We ran rVV10 on the point defect H_i (q = 0) in V2WTaS8 in P-6m2 (36-site supercell) and found that its displacement d_max of the most displaced host atom is 0.206 Å.